Q: What does MACE-MPA-0 (machine-learned potential) give for ZnCu₂Sc₃ [#123] (+1% uniaxial strain along [110])?
A: The min. optical phonon freq. at Γ (imag. as negative) is 88.15 cm-1.

Task: estimate the r²SCAN result for CaMgIn [P4/nmm] (at 3 GPa).
Answer: a-axis length 4.378 angstrom, unit-cell parameter c 8.135 angstrom, calculated density 3.816 g cm⁻³, average nearest-neighbor distance ⟨dNN⟩ 3.048 angstrom, minimum first-shell distance around Ca 3.209 angstrom and longest Ca bond length in the first coordination shell 3.944 angstrom